Calculated properties

- the reaction Ru(EtCp)(dmpd)* → Ru(cyclo[C(CHCH3)CHCHCHCH])(dmpd)* + H* on Ru(0001), dmpd: 2,4-dimethylpentadienyl: optB88-vdW//rev-vdW-DF2 (remark: this method puts whole depositions too far uphill; an adsorbed state has a lower form, perhaps behind a barrier) reaction energy (each species adsorbed separately) -2.47 eV
- Rh4Pb5 (Fmmm), r2SCAN structure, axes a < b < c: HSE06 mean Fermi velocity 5.78 ×10⁵ m/s
- Br2 + SiF2(SiH3)2 → SiF2Br(SiH3) + SiH3Br (in water), 1 M undissociated species in pure water, implicit solvent only: PBE0-D3(BJ)/SMD//B3LYP-D4 (remark: checked against only a few measurements) Gibbs energy of reaction at 25 °C -283.1 kJ/mol
- aqueous equilibrium [CeF5]²⁻ + H2O ⇌ [CeF5(OH)]³⁻ + H⁺: ωB97M-V/C-PCM//B3LYP-D4 with no outer waters and a literature proton hydration energy (remark: the same calculation in ωB97M-V/SMD missed its lab check) pKa at 25 °C 16.4
- 4H-SiC (P63mc), interstitial N next to interstitial O, 4H polytype, charge +2, spin 1/2, about Cs symmetry, nucleus: N with 2 C at 1.39 to 1.43 Å and 1 Si at 1.68 Å, part of the defect and with the most spin: r2SCAN on HSE06 geometries (remark: in a test radical the isotropic part was over 25% off the all-electron value) isotropic ¹⁴N hyperfine coupling a 23.7 MHz, axial ¹⁴N hyperfine coupling b (A∥ = a + 2b) 18.9 MHz
- ZnF2 on W(110): detailed balance with unit sticking on r2SCAN+rVV10//rev-vdW-DF2 (remark: the same calculation in rev-vdW-DF2 missed its lab check on binding energies; an adsorbate has partly split; some starts fell apart, so it may be short-lived) log10 of the desorption rate constant in s⁻¹ (200 °C) -15.8, log10 of the desorption rate constant in s⁻¹ (300 °C) -10.5, log10 of the desorption rate constant in s⁻¹ (400 °C) -6.8
- a 2-atom Ir cluster on graphene, lowest heaped or upright form: r2SCAN+rVV10 shortest Ir-Ir distance within the cluster 2.21 Å, shortest distance to a surface C atom 2.32 Å, net Bader charge on the cluster 0.06 e, net Hirshfeld spin moment on the cluster 0.0 μB, adhesion energy against the free cluster frozen in this shape (positive if bound) 1.43 eV
- amorphous InGaZnO4, O atom (neighbours Zn at 1.90 Å (which has 4 O), Zn at 1.97 Å (5 O), In at 2.11 Å (6 O), Zn at 2.26 Å (5 O)), defect-free, quenched sample 3, 1 eV broadening, energy scale calibrated to ZnO's measured peak: LAK with a full core hole on r2SCAN geometries (remark: such values missed their lab check; a learned potential made the glass) onset of the O K-edge absorption (where the cross-section reaches 0.25 Mb) 531.78 eV, centroid of the O K-edge absorption (over 528 to 548 eV) 538.34 eV, peak energy of the O K-edge absorption (1st of 2 peaks) 533.6 eV, peak energy of the O K-edge absorption (2nd of 2 peaks) 537.3 eV
- methylated amorphous SiO2 (a model of SiOCH), with 2.8 Si-CH3 and 1.4 OH per nm², phenol adsorbed, 1.45 nm² cell: transition-state theory on rev-vdW-DF2//r2SCAN+rVV10 (remark: not checked against measurements; one patch of a glass that a learned potential made; the slab may have a lower form) Arrhenius activation energy of molecular desorption (250 °C) 0.69 eV, log10 of the rate constant of molecular desorption in s⁻¹ (150 °C) 9.3, log10 of the rate constant of molecular desorption in s⁻¹ (250 °C) 10.9, log10 of the rate constant of molecular desorption in s⁻¹ (350 °C) 11.9, log10 of the rate constant of molecular desorption in s⁻¹ (450 °C) 12.7
- clean Mo(110) surface versus an a-SiO2 surface with 4.1 OH groups per nm², initial uptake of trimethylgallium after the inhibitor aniline (100 Pa; a layer with a one-molecule gap in each cell wherever it stays), 10 Pa precursor partial pressure: transition-state theory on r2SCAN+rVV10 (no better than guessing on published processes) (remark: this method missed its lab check on sticking probabilities; first steps on ideal surfaces, not a film's selectivity; one patch of a glass that a learned potential made; the slab has a lower form; this approach missed its lab check on selectivity; uptake on Mo(110) may be too high) log10 of the uptake rate on Mo(110) over that on SiO2 (150 °C) 0.4, log10 of the uptake rate on Mo(110) over that on SiO2 (250 °C) 1.1, log10 of the uptake rate on Mo(110) over that on SiO2 (350 °C) 1.7
- polar orthorhombic (Pca21) ZrO2 with Sr on 3.12% of the cation sites and compensating vacancies on 1.56% of the O sites, (111) film at -2% biaxial strain, one quasi-random Zr31SrO63 cell, single domain, axis 1 the long one and 3 along the polarization as counted from fluorite: r2SCAN (remark: not checked against measurements) elastic constant C11 385 GPa, elastic constant C22 371 GPa, elastic constant C33 363 GPa, elastic constant C23 123 GPa, elastic constant C13 122 GPa, elastic constant C12 155 GPa
- V_O + N near the interface of a-Al2O3 on a-InGaZnO4, 5.1 Å into the a-Al2O3 from interface 1: HISS (remark: one site in one model; the same calculation in HSE06 missed its lab check) transition level above valence band of amorphous InGaZnO4 (+1/0) 2.10 eV, transition level above valence band of amorphous InGaZnO4 (0/-1) 2.81 eV
- Mg and Ta co-doped wurtzite AlN (8.33% and 4.17% of cation sites, respectively), zero external stress, random alloy modelled by one Al42Mg4Ta2N48 SQS: LDA (remark: the same calculation in r2SCAN+rVV10 missed its lab check) optical permittivity perpendicular to c 4.67, optical permittivity along c 4.93
- single Cl-for-O substitution in an amorphous oxide with cation composition In:Ga:Zn = 4:2:3, O site, d(In–O) = 2.07, 2.10, 2.17 Å in the defect-free cell: DD-PBE0 (remark: a learned potential made the glass; not checked against measurements; one site in one model) reaction energy of filling the O vacancy (negative if favourable) (from ½Cl2, charge 0 when empty and +1 when filled, Fermi level at the conduction band minimum) -1.37 eV, reaction energy of filling the O vacancy (negative if favourable) (from ½Cl2, charge +2 when empty and +1 when filled, Fermi level at the conduction band minimum) -1.91 eV
- sublimation 1/2 Hf2(hmds)2(NMe2)4Cl2(s) → HfC10ClH30N3Si2(g), molecular crystal, space group C2/c, Z = 2 in the primitive cell: PBE0-D4//rev-vdW-DF2 (remark: the same calculation in rev-vdW-DF2 missed its lab check on differences between like compounds) static sublimation energy (no vibrations) 102.4 kJ/mol, sublimation enthalpy at 298 K (estimated as the static energy minus 2RT) 97.5 kJ/mol
- Li2RhGa (F-43m, #216), DFT-r2SCAN optimised crystal structure: r2SCAN + Boltzmann transport with a constant relaxation time (remark: this method missed its lab check on Hall coefficients for a constant mean free path; the mean Hall coefficient's sign depends on the scattering that is assumed) ordinary weak-field Hall coefficient at 295 K (negative if electron-like) 0.206 ×10⁻¹⁰ m³/C
- gaseous Pd(iPr-fmd)2, iPr-fmd: N,N'-diisopropylformamidinato: PBE0-D3(BJ) dipole moment 0.39 D, HOMO energy -5.50 eV, calculated HOMO-LUMO gap 4.84 eV, zero-point energy 1138.5 kJ/mol, standard entropy at 298 K 680 J/(mol K), harmonic wavenumber of the strongest infrared band 1638 cm-1
- amorphous HfF4, reaction Hf(NH3)2* + 4 F* → Hf vacancy + HfF4(NH3)2(g) at a top Hf atom (originally bonded to 6 F), 1.39 nm² cell: HSE06-D3(BJ)//r2SCAN+rVV10 (remark: not checked against measurements; one site of one small amorphous model) desorption energy of the etch product 3.56 eV
- gas-phase oxidative addition Ru(cymene) + SiH2Cl2 → RuH(SiHCl2)(cymene), cymene: p-cymene: ωB97X-D3(BJ) Si-H distance (reacting bond in the second reactant) 1.47 Å, Si-H Mayer bond order (reacting bond in the second reactant) 0.94, Hirshfeld charge on the Si in the second reactant 0.35 e
- initially clean Al(111) after adsorption of 10.9 H atoms per nm², 0.83 nm² surface cell: rev-vdW-DF2//r2SCAN+rVV10 (remark: a rebuilt layer, which a real surface needn't reach; r2SCAN+rVV10 missed its lab check on level shifts) work function 4.34 eV, change in work function from the unmodified surface 0.10 eV
- polar orthorhombic (Pca21) HfO2 with Ca on 3.12% of the cation sites and compensating vacancies on 1.56% of the O sites, (001) film at +2% biaxial strain, one quasi-random Hf31CaO63 cell, uniform polarization reversal with oxygen crossing the cation planes, through Pbcm: r2SCAN (remark: the same calculation in r2SCAN+rVV10 missed its lab check; real films switch at far lower fields) intrinsic coercive field from the path's steepest slope (forward) 18.5 MV/cm, intrinsic coercive field from the path's steepest slope (backward) 18.5 MV/cm
- layered hexagonal (held flat) GaN with Hf on 18.8% of the cation sites and compensating vacancies on 6.25% of the cation sites, stress-free, one quasi-random Ga36Hf9N48 cell: HSE06 on r2SCAN+rVV10 geometries (remark: this method missed its lab check) calculated band gap (counting any defect levels) 2.7 eV
- Kr + W system (two neutral atoms in free space), ΔE = E_pair − ΣE_atom, lowest electronic state identified: scalar-relativistic PBE0 (remark: not checked against measurements) interaction energy (0.8 Å apart) 556.1 eV, interaction energy (0.9 Å apart) 347.1 eV, interaction energy (1 Å apart) 222.1 eV
- (100) facet of LiF, reaction Li* + F* + Al(CH3)3(g) → Li(CH3)* + AlF(CH3)2(g) at a top Li atom (originally bonded to 5 F), 1.18 nm² surface cell: r2SCAN+rVV10 (remark: not checked against measurements) reaction energy of the ligand's uptake 1.48 eV